Within PBE+D3(BJ), AlAs₂In₅P₄ (space group Cm) (+1% (001) biaxial strain) is found to have a mean electron mass of 0.04 m_e.